The (010) surface of Ti5In [Amm2] (5.9 Å film) was studied in DFT (LDA) (remark: doubtful: the cells may differ in a second way, such as a distortion that only some of them made, so their differences needn't come from the stated change), where its density of states N(E) averaged over approximately E_F ± 0.2 eV equals 1.625 states/eV per atom.
Within DFT (PBEsol), the Rh4Ir5 (0 0 1) surface [I4/mmm] (3.8 Å thick layer) is found to have a density of states N(E) averaged over approximately E_F ± 0.2 eV of 1.887 states/eV per atom.